Computed values

With rev-vdW-DF2, we obtain for an ordered monolayer of the thiol C8H18S (R-SH → RS* + H*, R = octyl, H* on a surface anion) on bare α-Al2O3(1-102) (2.74 molecules per nm², 2 per cell) (remark: not checked against measurements) a reaction energy per molecule (from the uncoated surface and the gas, negative if favourable) of -1.93 eV and a reaction energy per area (from the uncoated surface and the gas, negative if favourable) of -5.3 eV/nm². With PBEsol on rescaled r2SCAN geometries, we obtain for a freestanding 0.78 nm (10-10) film of hexagonal TaSi2 (tantalum disilicide) (#180) (11-layer slab, Si-terminated on both sides, outermost Si–Si interlayer spacing 0.66 Å before relaxation, transport along [1-210] at 300 K) (remark: not checked against measurements) a ballistic conductance per width of 2.93 G₀/nm, a ballistic conductance per cross-sectional area of 0.291 ×10¹⁵ S/m², a ratio to the bulk's ballistic conductance per area of 0.778 and a ratio to the bulk's conductivity (at the same constant relaxation time) of 0.475. Calculations on the reaction Si(hfac)4* + 4 H* (on O) → Si vacancy holding 4 H + Si(hfac)4(g) at a top Si atom (originally bonded to 4 O) on amorphous SiO2 with 1.4 free OH per nm² (surface unit cell of 1.45 nm²) with HSE06-D3(BJ)//r2SCAN+rVV10 (remark: not checked against measurements; a state may be metastable; another Si also takes a fifth neighbour, which the equation doesn't show; crowded by its periodic images; one patch of a glass that a learned potential made; the site is in a strained three-membered ring; the surface is metastable, as it has a lower form) yield a desorption energy of the etch product of 1.39 eV. With DD-PBE0 on HSE06 geometries, we obtain for the Be–Li complex (Be_Ga–Li_i) in monoclinic gallium oxide (charge +1, spin 1/2, on the Ga site with 4 O at a mean 1.84 Å, about Cs symmetry, nucleus: O with 4 Ga at 1.89 to 2.11 Å, 2.63 Å from the atom with the most spin, mean of 2 alike) an isotropic ¹⁷O hyperfine coupling a of -7.60 MHz, an axial ¹⁷O hyperfine coupling b (A∥ = a + 2b) of -7.93 MHz, a quadrupole coupling eQVzz/h of ¹⁷O of -2.23 MHz and a net spin on the atom (in its Voronoi cell) of 0.042 electrons. With r2SCAN on HSE06 geometries, we obtain for a Tc-for-Ti substitution (Tc_Ti) in rutile (titanium dioxide) (charge +1, spin 1, about C2 symmetry, nucleus: Ti with 6 O at 1.88 to 2.03 Å, 3.01 Å from the atom with the most spin, mean of 2 alike) (remark: hardly checked against measurements for such a metal; in a test radical the isotropic part was over 25% off the all-electron value) an isotropic ⁴⁷Ti hyperfine coupling a of -5.45 MHz and an axial ⁴⁷Ti hyperfine coupling b (A∥ = a + 2b) of -0.37 MHz. Calculations on the metal atom (of those within 4 Å) whose 1s level changes most at an O vacancy (charge +2) in a-InGaZnO4 (low density, 5.24 g/cc) with r2SCAN ΔSCF (remark: not checked against measurements; a learned potential made the glass; some sites include a lasting rearrangement of the glass) yield a scatter (1σ) of the core-level Ga 2p binding-energy shift (over 8 sites where that is Ga) of 0.70 eV. Calculations on a bilayer of HfSSe (Se-Hf-S from the bottom) on HfS2 with its upper layer shifted 5/6 of the cell's long diagonal from AbC CaB stacking (sites lettered from the bottom, anions in capitals, strained to a common lattice, AbC AbC is at 1/3) with r2SCAN+rVV10 (remark: not checked against measurements) yield an energy relative to AbC AbC stacking of 51.32 meV per unit cell, an interlayer spacing between the facing atomic planes of 3.454 Å and an electrostatic potential step (vacuum above minus below) of 48.1 mV. With ωB97M-V/C-PCM//B3LYP-D4 with no outer waters, we obtain for the aqueous half-reaction [WOF(OH)2(H2O)2] + H⁺ + e⁻ ⇌ [WF(OH)3(H2O)2] (remark: the same calculation in ωB97M-V/SMD missed its lab check) a standard reduction potential vs SHE of -0.87 V. Calculations on the Al–Al complex (Al_Zn–Al_Zn) in ZnTe (zinc telluride) (lowest-energy configuration for each charge state) with HSE06 hybrid DFT (remark: not checked against measurements) yield a relaxation volume (charge 0) of 6.1 Å³, a slope of the formation energy with tensile biaxial strain in the (001) plane (charge 0, minimum over orientations) of -28 meV/%, a slope of the formation energy with tensile biaxial strain in the (001) plane (charge 0, maximum over orientations) of 5 meV/%, a slope of the formation energy with tensile strain under uniaxial stress along [110] (charge 0, minimum over orientations) of -29 meV/% and a slope of the formation energy with tensile strain under uniaxial stress along [110] (charge 0, maximum over orientations) of 9 meV/%. Calculations on the second intermediate in the aqueous cleavage of the Zn-O bond of Zn(OH)(H2O)2-OSn(OH)3 (a cluster model of an oxide of In, Ga, Zn or Sn, such as IGZO or ITO) by H2O2 (keeping its O-O bond) (3 further explicit waters, etchant at 1 mol/L, a path on which the metal first binds the new group; at this point: with the bond whole and a new group other than water on the metal) with ωB97M-V/SMD//B3LYP-D4 yield a Zn-O Wiberg bond order (bond to the leaving group) of 0.15, an intrinsic atomic orbital charge on the central Zn of 1.56 e and an intrinsic atomic orbital charge on the leaving O of -0.99 e. Calculations on an O atom (bonded to 2 In and 2 Zn; 2.30 Å from the defect) at an O vacancy with one H 2.5 Å away (charge -1; as H on metal; the missing O was bonded to 2 In and 2 Zn; the metals nearest to the vacant site are In at 1.6 Å, In at 1.9 Å, In at 2.5 Å, Zn at 2.5 Å and Zn at 2.8 Å) in amorphous In-Ga-Zn oxide (In:Ga:Zn = 5:1:6) with HSE06 on r2SCAN geometries (remark: such values missed their lab check; a learned potential made the glass; it may ionize in a larger cell; metals trap two of the electrons, and in HSE06 such forms are almost never as stable as charge +1; includes a lasting rearrangement of the glass) yield a quadrupole coupling C_Q of ¹⁷O of 3.30 MHz. Calculations on the aqueous cleavage of the Si-O bond of Si(OSiH3)(OH)2-OSiH3 (a cluster model of SiO2) by HF2⁻ (1 further explicit water, etchant at 1 mol/L, associative path) with LC-ωPBE-D3(BJ)/SMD//B3LYP-D4 (remark: this method missed its lab check; with so few waters the separated reactants lie too high, so the etchant seems too reactive) yield a Gibbs energy of the reactant complex relative to the separated reactants (25 °C) of 11.9 kJ/mol, a Gibbs energy of the first transition state relative to the separated reactants (Si-F forms, 25 °C) of 48.3 kJ/mol, a Gibbs energy of the intermediate relative to the separated reactants (adduct, 25 °C) of 35.7 kJ/mol, a Gibbs energy of the second transition state relative to the separated reactants (Si-O breaks and H transfer, 25 °C) of 43.5 kJ/mol and a Gibbs energy of the product complex relative to the separated reactants (25 °C) of 19.6 kJ/mol. Calculations on NH3* + F* → NH2* + HF* over Al/Cu-terminated η2-CuAl(001), axes labelled so that b < c < a with rev-vdW-DF2 (remark: not checked against measurements) yield a reaction energy (each species adsorbed separately) of 1.35 eV. Calculations on an ordered monolayer of the phosphonic acid C6H7O3P (R-PO(OH)2 → RPO3H* + ½ H2, R = phenyl) on adsorbate-free Re(0001) surface (5.08 × 10¹⁴ molecules/cm², 2 per cell) with rev-vdW-DF2 (remark: this kind of calculation missed its lab check) yield a monolayer thickness (from the uncoated surface's top atom to the molecules', not counting H) of 7.3 Å. Calculations on the oxygen-vacancy–fluorine complex near the interface of m-HfO2(001) grown on a-SiO2 (0.6 Å into the a-SiO2 from interface 1) with TASK (remark: one site in one model; a metastable level in HSE06; includes a wider rearrangement of the stack; its depth differs with its charge; the same calculation in HSE06 missed its lab check) yield a transition level above valence band of monoclinic HfO2 (0/-1) of 3.79 eV. Calculations on the reaction Ta-N + H2 → Ta-H + H-N of one molecule with one Ta-N bond in amorphous Ta3N5 (at one 2.15 Å bond picked as typical, with the attacked Ta bonded to 6 N, and the leaving N to 4 Ta at angles of 77°, 103° and 163° to the bond) with r2SCAN+rVV10 (remark: this method missed its lab check on reaction energies; a learned potential made the glass; the search is unsure in glasses with a metal; the attacked bond doesn't fully break) yield a reaction energy (from the free gas and the empty glass, negative if favourable) of 0.69 eV. Calculations on one impact of a neutral 25 eV Kr atom on bare Mo(110) (incident along the normal, aimed at a point 0.1 Å from the highest Mo atom, on a line that passes 0.10 Å from Mo at the top and 1.47 Å from Mo 2.1 Å below the top, slab at 0 K, at the moment of the greatest force on the projectile) with r2SCAN+rVV10 on r2SCAN geometries (remark: not checked against measurements; one trajectory, not a mean) yield a potential energy (relative to the slab at rest and the projectile far away) of 14.60 eV. With r2SCAN-D4//ωB97X-D3(BJ), we obtain for the gas-phase dissociative ionization e⁻ + Se(SMe)2 → Se(SMe) + SMe⁺ (rearranged) + 2 e⁻ (remark: not checked against measurements) a thermochemical threshold energy at 0 K of 10.00 eV. With RPBE//rev-vdW-DF2, we obtain for SiH3SiH2SiH2 adsorbed on Co/Si-terminated CoSi(100) precovered with 2.6 acac per nm² (1.56 nm² cell, acac: acetylacetonate) (remark: the same calculation in rev-vdW-DF2 missed its lab check on clean surfaces; an adsorbate has partly split; an adsorbed state may be short-lived; the clean surface was searched harder than the layer; the clean surface's cell may differ in width) a change in adsorption energy from the clean surface (positive if weaker) of 2.35 eV. With DD-r2SCAN, we obtain for a Ni-for-In substitution (Ni_In) in InP (indium phosphide) (total spin moment of 3 μB in the 0 charge state and 2 μB in the -1 charge state) (remark: such values missed their lab check) a relaxation energy (charge 0, from the geometry of charge -1) of 0.17 eV, a Huang Rhys factor (charge 0, from the geometry of charge -1) of 9.3, an effective phonon energy (charge 0, along the 0/-1 configuration coordinate) of 16 meV, a relaxation energy (charge -1, from the geometry of charge 0) of 0.18 eV, a Huang Rhys factor (charge -1, from the geometry of charge 0) of 9.6 and an effective phonon energy (charge -1, along the 0/-1 configuration coordinate) of 17 meV. Calculations on an In atom (bonded to 6 O at 2.04 to 2.59 Å) in non-crystalline In-Ga oxide of metal composition In:Ga = 1:1 (no defects, quench #5) with r2SCAN with semicore states (remark: such values missed their lab check, which had only other elements; a learned potential made the glass; the sign means little, as η is near 1) yield a quadrupole coupling C_Q of ¹¹⁵In of -333 MHz. With rev-vdW-DF2//r2SCAN+rVV10, we obtain for the reaction Ga* + F* + HCOOH(g) → Ga(HCOO)* + HF(g) at a top Ga atom (originally bonded to 6 F) on GaF3(01-12) at its sixfold site (2.01 nm² cell) (remark: not checked against measurements; a state may be metastable) a reaction energy of the ligand's uptake of -0.96 eV. With r2SCAN meta-GGA, we obtain for an O interstitial (O_i) in polar orthorhombic hafnium oxide (#29) (charge 0, at a 3-fold site of O, C1 symmetry, local vibrational mode: the only one, mainly a stretch of O-O) (remark: its lab check passed, but had no case like this) a harmonic wavenumber of 946 cm-1, a harmonic wavenumber (¹⁸O in place of ¹⁶O at the defect's O) of 918 cm-1 and a harmonic wavenumber (¹⁸O in place of ¹⁶O at an O 1.45 Å from the defect's O) of 923 cm-1. With RPBE on rescaled rev-vdW-DF2 geometries, we obtain for outward hopping of atomic F at the Cu(100) facet (the most weakly bound atom of an adsorbed layer of 5.1 F atoms/nm² (3 per cell), with the others left on the surface, from its most stable site 2.15 to 4.3 Å deep to that on the surface) (remark: not checked against measurements; metastable, as a structure with another adatom moved lies lower; a lower route may have been missed; a lower minimum on the inner side makes the barrier from there higher; the saddle leads to a state with another adatom moved) an overall barrier (without zero-point energy) of 0.24 eV.